Computed values

Crystal & Symmetry & System & Functional & Remark & Result \\
\hline
SrThBr6 & Pmma & La on Sr's site, in the growth that favours it most & r2SCAN+rVV10 with HSE06 band edges & further charges may be stable; Its formation energy is below zero at every Fermi level, so either the crystal takes up this defect in bulk, or a competing phase that would limit it isn't listed & formation energy with Fermi level in mid gap -1.41 eV \\
SrAl2GeO6 & C2/c & Li on Sr's site & hybrid DFT (HSE06) & further charges may be stable & transition level above valence band (0/-1) 0.66 eV; transition level below conduction band (0/-1) 4.96 eV \\
ferroelectric orthorhombic hafnia & - & Si-O pair (Si_{Hf}–Oᵢ) & PBE0 & some electrons of Si_Hf–O_i(-4) may be the host's own & binding energy (positive if they attract) (Si_Hf(-2) + O_i(-2) → Si_Hf–O_i(-4)) 0.30 eV \\
cubic carbon (C) & Fd3̄m, #227 & substitutional Gd dopant (GdC) & DD-RSH-CAM & 4f levels left out & transition level above valence band (+2/+1) 0.19 eV; transition level below conduction band (+2/+1) 5.38 eV; transition level above valence band (+1/0) 1.43 eV; transition level below conduction band (+1/0) 4.15 eV; transition level above valence band (0/-1) 2.55 eV; transition level below conduction band (0/-1) 3.02 eV \\
trigonal In₃SeF₇ & P3m1, #156 & - & hybrid DFT (HSE06) & - & calculated layer band gap 4.31 eV \\
cubic Y₃Au₃Bi₄ & I4̄3d, #220 & Zr substituting for Y (ZrY) & r2SCAN+rVV10 with HSE06 band edges & - & transition level above valence band (+1/0) 0.74 eV; transition level below conduction band (+1/0) 0.00 eV \\
triclinic C₂₀H₁₆N₄O₁₆Yb₂ & P1̄, #2 & - & hybrid DFT (HSE06) & - & calculated layer band gap 3.90 eV \\
C9H4FeN2O4 & P21/c & (10-3) surface, ending in O (out of ON) over H, C (out of FeC2ON), half a plane of C4O2H2, FeCON (out of FeC2ON), C2OH, ON, C6H2, N (out of ON) and C2OH & r2SCAN+rVV10 & - & moment within spheres of topmost atoms (Fe) 3.30 μB \\
anti-Ruddlesden-Popper Ca₄Sb₂O & - & C substituting for Sb (CSb) & r2SCAN+rVV10 with HSE06 band edges & - & transition level above valence band (+1/0) 0.01 eV; transition level below conduction band (+1/0) 1.53 eV; transition level above valence band (0/-1) 0.46 eV; transition level below conduction band (0/-1) 1.08 eV \\
Ru0.75Co0.25Si & P213 & random alloy & DFT (r2SCAN) & Its Co was calculated without spin, though such an ion may have a moment. In our three tests the state with spin was the lower, so these values may be a wrong state's & volume 12.5 Å³ per atom \\
(010) zinc silicate-IV surface & - & O-terminated, with Zn beneath, from the bulk band edges & DFT (r2SCAN) & - & ionization potential 8.02 eV \\
monoclinic CuNbO₃ & P2₁/c, #14 & O interstitial (Oᵢ) & r2SCAN with HSE06 band edges & further charges may be stable & emission width at 300 K (electron capture at charge 0) 0.31 eV \\
příbramite (copper antimony diselenide) & - & Te substituting for Sb (TeSb) & hybrid DFT (HSE06) & further charges may be stable & transition level above valence band (+1/-1) 0.56 eV; transition level below conduction band (+1/-1) 0.64 eV \\
orthorhombic strontium stannate & Pnma, #62 & O interstitial (Oᵢ) & r2SCAN with HSE06 band edges & further charges may be stable & unpaired electrons (charge +1) 1; unpaired electrons (charge 0) 0.00; unpaired electrons (charge -2) 0.00 \\
(101̄0) hexagonal Zr₂Fe₃Ge surface & P6₃/mmc, #194 & terminated by 2 Ge, with 2 Fe beneath & DFT (r2SCAN) & - & work function 4.92 eV \\
(110) cubic Fe₂VAl surface & Fm3̄m, #225 & Fe₂VAl-terminated, with Fe₂VAl beneath, from the bulk band edges & hybrid DFT (HSE06) & - & ionization potential 5.36 eV \\
orthorhombic InAsS₃ & Pnma, #62 & antisite As on the In sublattice (AsIn) & DD-RSH-CAM & further charges may be stable & transition level above valence band (+2/+1) 0.33 eV; transition level below conduction band (+2/+1) 1.55 eV; transition level above valence band (+1/0) 0.70 eV; transition level below conduction band (+1/0) 1.17 eV \\
GeₓSn₁₋ₓSe (x = 0.75) & Pnma, #62 & random solid solution & r2SCAN+rVV10 & - & mixing energy 4.7 meV/atom; interaction parameter 0.050 eV per shared site; density 5.50 g/cm³; volume above Vegard's law 0.4 % \\
cubic MgCd₃S₄ & P4̄3m, #215 & antisite S on the Cd sublattice (SCd) & r2SCAN+rVV10 with HSE06 band edges & - & unpaired electrons (charge +2) 0.00; unpaired electrons (charge +1) 1; unpaired electrons (charge 0) 0.00; unpaired electrons (charge -1) 1; unpaired electrons (charge -2) 0.00 \\
rhombohedral K₂Cd(SeO₃)₂ & R3̄m, #166 & Cd interstitial (Cdᵢ) & r2SCAN with HSE06 band edges & further charges may be stable & transition level above valence band (+2/0) 3.18 eV; transition level below conduction band (+2/0) 2.29 eV \\
Ga7AlO12 & P-1 & interstitial Ga & DD-RSH-CAM & - & transition level above valence band (+3/+1) 4.97 eV; transition level below conduction band (+3/+1) 0.98 eV \\
Sr2ZnS3 & Pnma & interstitial H & hybrid DFT (HSE06) & - & transition level above valence band (+1/-1) 1.93 eV; transition level below conduction band (+1/-1) 1.45 eV \\
monoclinic LuBiO₄ & C2/c, #15 & neutral vacant Lu site (VLu), in the lutetium-rich limit & DFT (r2SCAN) & - & formation energy 14.09 eV \\
VO(PO4) & P4/n & (001) surface, ending in O over 4 O, from the bulk band edges & r2SCAN+rVV10 & - & ionization potential 7.95 eV \\